Formula, System, Functional, Remark, E(adsorbed products) − E(separated reactants) [eV]
amorphous HfO₂ with 6.7 OH/nm², "reaction [C3H7O]* + Hf(NMe2)4 → NMe2* + [C3H7O]Hf(NMe2)3 (Hf(NMe2)4 = tetrakis(dimethylamido)hafnium) at a full inhibitor layer of isopropanol (bound by iPrOH + OH* → C3H7O* + H2O; 5.0 per nm²), cell footprint 1.19 nm²", ωB97M-V//r2SCAN+rVV10, not checked against measurements; one patch of a glass that a learned potential made, -0.23